First-principles data

The initial uptake of bis(ethylcyclopentadienyl)ruthenium after the inhibitor butylphosphonic acid (100 Pa; a layer with a one-molecule gap in each cell wherever it stays, which leaves SiOCH with none) on bare TiN(100) versus methylated amorphous SiO2 (a model of SiOCH), with 2.8 Si-CH3 and 1.4 OH per nm² (P_prec = 10 Pa) was studied in transition-state theory on r2SCAN+rVV10 (no better than guessing on published processes) (remark: this method missed its lab check on sticking probabilities; first steps on ideal surfaces, not a film's selectivity; one patch of a glass that a learned potential made; the slab may have a lower form; this approach missed its lab check on selectivity; uptake on SiOCH may be too high; uptake on TiN(100) may be too low), where its log10 of the uptake rate on TiN(100) over that on SiOCH (250 °C) equals -44.7 and its log10 of the uptake rate on TiN(100) over that on SiOCH (350 °C) equals -38.3.
Within r2SCAN+rVV10, a surface N atom (bonded to 2 H and Si, and to Hf of the adsorbate; donating an H bond to N; 0.1 Å above the adsorbate-free surface's top heavy atom; one of 3 alike) beside the adsorbed product of the step N-H* + Hf(OMe)4 → N-Hf(OMe)3* + MeOH on NH₂- and NH-covered beta-phase Si₃N₄(0001) (6.0 and 6.0 per nm², respectively) (0.67 nm⁻² coverage) (remark: the product may have lower forms) is found to have a bond length N-H of 1.01 Å, a bond length N-Si of 1.74 Å, a bond length N-Hf (to the adsorbate) of 2.54 Å and a hydrogen-bond length from H to its acceptor (donated to N) of 2.31 Å.
Within rev-vdW-DF2, the dissociation of adsorbed SiCl₂I into adsorbed SiClI and Cl on Si/Ti-terminated C54 TiSi₂(131) (a < b < c setting) (remark: the saddle is mainly another motion than the bond's breaking; further bonds break past the saddle) is found to have a Cl-Si distance in the transition state (breaking bond) of 2.30 Å, a magnitude of the transition state's imaginary frequency (rigid slab) of 34 cm-1, a net Bader charge on the adsorbate in the transition state of -0.60 e and a zero-point correction to the forward barrier of 0.00 eV.
Within r2SCAN+rVV10, Ce-substituted Pbca ZrO₂ (antipolar orthorhombic), Ce/(all cations) = 3.12% (relaxed lattice parameters and positions (zero stress), one Zr₃₁CeO₆₄ SQS, no configurational averaging) is found to have a mean Bader charge of Ce of 2.41 e, a mean Bader charge of Zr of 2.69 e and a mean Bader charge of O of -1.34 e.